Computed values

* a shorted capacitor of monoclinic (P21/c) HfO2 (001) between O-ended RuO2(100) electrodes, 8 cation planes thick, clamped to the polar phase's lattice, twofold axis a along the polar phase's long axis, rutile RuO2 strained to fit the film, single domain, at the narrower of its two interfaces: r²SCAN+rVV10 (remark: not checked against measurements; an electrode reconstructed; an interface reacted; the film reconstructed here) N$_{contacts}$/A for O(film)–Ru(electrode) 7.6 per nm², minimum d(O–Ru) across the interface (film O, electrode Ru) 1.92 Å, mean separation of film O and electrode Ru atoms in contact across the interface 2.00 Å, N$_{contacts}$/A for Hf(film)–O(electrode) 11.5 per nm², minimum d(Hf–O) across the interface (film Hf, electrode O) 2.07 Å, mean separation of film Hf and electrode O atoms in contact across the interface 2.30 Å